1. ScGaN2 (P3m1), (11-20) surface, 6.7 Å film: PET-OMAD-S+D3(BJ) (machine-learned potential) surface energy 1.84 J/m²
2. AlGaN2 (No. 8), (010) surface plane, 4.8 Å slab: PET-OMAD-S (machine-learned potential) surface energy 2.15 J/m²
3. calcium dicarbide (CaC2) (No. 139), (001) surface plane, 6.3 Å slab: PET-OMat-S (machine-learned potential) surface energy 0.65 J/m²
4. ZnMgO2 (No. 141), (001) surface plane, 4.3 Å slab: SevenNet-0 (machine-learned potential) surface energy 0.71 J/m²
5. Ga (Cmce), (001) surface, 9.0 Å film: PET-OMAD-S (machine-learned potential) surface energy 0.65 J/m² [observed: Ga (Cmce): mean surface energy 0.77 J/m² (293 K)]
6. TiMoGe2Si2 (C2), (100) surface, 8.4 Å film: optB86b-vdW (remark: doubtful: it includes the strain energy of another functional's geometry) surface energy 1.75 J/m²
7. epsilon-dititanium nitride, (001) surface plane, 4.5 Å slab: MACE-MPA-0 (machine-learned potential) surface energy 2.58 J/m²
8. Al3Ga2As5 (No. 8), (11-20) surface plane, 4.0 Å slab: PET-MAD-S 1.6 (machine-learned potential) surface energy 0.64 J/m²
9. FeMgF4 (No. 65), (100) surface plane, 6.7 Å slab: PBEsol surface energy 0.48 J/m²
10. SnNi3 (No. 194), (0001) surface plane, 8.4 Å slab: LDA surface energy 1.84 J/m²
11. tantalum monophosphide (TaP) (No. 109), (110) surface plane, 4.7 Å slab: PET-OMAD-S (machine-learned potential) surface energy 2.39 J/m²
12. orthorhombic tridymite (silicon(IV) oxide) (No. 20), (110) surface plane, 13.1 Å slab: LDA (remark: doubtful: it includes the strain energy of another functional's geometry) surface energy 1.92 J/m² [observed: SiO2 (amorphous): mean surface energy 0.26 J/m² (296 K, total surface energy, anhydrous, heat of solution)]
13. CrTi2N3 (No. 71), (001) surface plane, 13.2 Å slab: PBEsol surface energy 2.79 J/m²
14. CoPtOSe (No. 160), (11-20) surface plane, 7.9 Å slab: PBE surface energy 0.44 J/m²
15. GaAlNAs (P3m1), (11-20) surface, 9.0 Å film: r2SCAN surface energy 0.08 J/m²
16. Al2NP (No. 156), (11-20) surface plane, 3.5 Å slab: RPBE+D3 (remark: doubtful: it includes the strain energy of another functional's geometry) surface energy 0.55 J/m²
17. ilmenite-type zinc tin trioxide, (0001) surface plane, 4.8 Å slab: PET-OMat-S (machine-learned potential) surface energy 0.35 J/m²
18. GaInS3 (No. 155), (10-10) surface plane, 5.5 Å slab: vdW-DF-cx (remark: doubtful: it includes the strain energy of another functional's geometry) surface energy 0.38 J/m²
19. cobalt metal (Co) (No. 225), (111) surface plane, 10.0 Å slab: PET-OMat-S (machine-learned potential) surface energy 2.07 J/m² [observed: Co (Fm-3m): mean surface energy 1.95 J/m² (solid at melting point)]
20. CuPt-ordered GaInSb2 (No. 160), (11-20) surface plane, 8.9 Å slab: PBEsol surface energy 0.45 J/m²
21. zinc monoxide (ZnO) (No. 216), (110) surface plane, 8.0 Å slab: TPSS (remark: doubtful: it includes the strain energy of another functional's geometry) surface energy 0.94 J/m²
22. O3-MoLiO2, (11-20) surface plane, 8.3 Å slab: PBEsol surface energy 1.83 J/m²
23. CuAl6 (C2/m), (100) surface, 4.4 Å film: PBE surface energy 0.99 J/m²
24. YNi2B2C (I4/mmm), (100) surface, 5.3 Å film: PBE surface energy 2.13 J/m²
25. Al2AsP (No. 26), (010) surface plane, 20.4 Å slab: PBEsol surface energy 0.75 J/m²
26. Ni2GeSi (Pmc21), (010) surface, 11.5 Å film: PBE surface energy 1.92 J/m²
27. θ-Al2Cu (I4/mcm), (101) surface, 7.5 Å film: EAM (force field) surface energy 1.19 J/m²
28. Mo4WC5 (No. 38), (010) surface plane, 14.5 Å slab: PBEsol surface energy 3.77 J/m²
29. GaAl2N2As (P21), (100) surface, 10.3 Å film: PBE+D3(BJ) (remark: doubtful: it includes the strain energy of another functional's geometry) surface energy 1.19 J/m²
30. AlFe2B2 (No. 65), (100) surface plane, 5.8 Å slab: PET-OMat-S (machine-learned potential) surface energy 2.80 J/m²
31. TiHfN2 (No. 123), (110) surface plane, 8.7 Å slab: PBE (remark: doubtful: it includes the strain energy of another functional's geometry) surface energy 1.41 J/m²
32. MgCaS2 (No. 166), (10-10) surface plane, 6.7 Å slab: WC (remark: doubtful: it includes the strain energy of another functional's geometry) surface energy 1.00 J/m²